{"compound": "Cl at the Σ11 (113)[1-10] symmetric tilt grain boundary in bcc Mo", "system": "substituting for Mo 1.4 Å from the boundary plane, one solute atom per 0.99 nm²", "method": "r²SCAN", "remark": "this method missed its lab check; the solute relaxes over 1 Å off that site", "segregation energy relative to a substitutional site in bulk Mo (negative = favorable segregation) [eV]": -2.11}